Calculations on gaseous SiCl3(NEt2) with PBE0-D3(BJ) yield a shortest Si-Cl distance, centre to ligand of 2.034 Å, a maximum centre–ligand Si–Cl bond distance of 2.049 Å, a coordination bond length Si-N, central atom to ligand of 1.681 Å, an intrinsic atomic orbital (IAO) charge of the central Si atom of 1.22 e and a Bader partial charge on the Si centre of 3.01 e.